Calculated properties

Formula & Space group & System & Method & Vacuum work function [eV] \\
\hline
Ti5Ru4Ga & P4/mmm & (110) surface, 4.3 Å film & r2SCAN & 4.4 \\
tetragonal C5HfNbTi3 & I4mm, #107 & (110)-oriented surface, 8.8 Å film & HSE06 & 4.0 \\
cubic NbSi & P213, #198 & (001)-oriented surface, 10.0 Å film & HSE12s+SOC & 4.0 \\
In2Se & P-3m1 & (0001) surface, 11.1 Å film & r2SCAN & 3.6 \\
hexagonal AgAlCo2 & P-6m2, #187 & (11-20)-oriented surface, 5.3 Å film & HSE06 & 4.2 \\
tetragonal Co2Ni & I4/mmm, #139 & (100)-oriented surface, 6.1 Å film & MS1 & 4.4 \\
monoclinic Te3V2 & C2/m, #12 & free-standing 2D crystal, 2 layers & r2SCAN+D3(BJ) & 4.7 \\
Al5Co2NiRu2 & - & (11-20)-oriented film, about 8 Å thick (on the ordered crystal's own axes) & HSE06 & 4.7 \\